Computed values

Calculations on the (010) surface of Cd2SiO4 (Fddd) (ending in 2 O over Cd, from the bulk band edges) with hybrid DFT (HSE06) yield an ionization potential of 8.37 eV. With hybrid DFT (HSE06), we obtain for the (103) surface of BaMg2P2 (barium magnesium phosphide) (I4/mmm, No. 139) (top layer Mg, then P, from the bulk band edges) an ionization potential of 4.08 eV. Calculations on the (20-1) surface of Ba3Zr2MoO9 (barium zirconium molybdenum oxide) (C2/m, No. 12) (top layer Zr2MoO6, then Ba3O3, from the bulk band edges) with r2SCAN+U yield an ionization potential of 4.37 eV. With DFT (r2SCAN), we obtain for the (011) surface of K2B12F12 (dipotassium dodecafluorododecaborate) (C2/c, No. 15) (top layer F (out of B2F), then a half-occupied layer of F, F (out of 3 F), B, B, BF, F, 2 F (out of 3 F), a half-occupied layer of F, 2 B (out of B2F) and BF, from the bulk band edges) an ionization potential of 7.49 eV.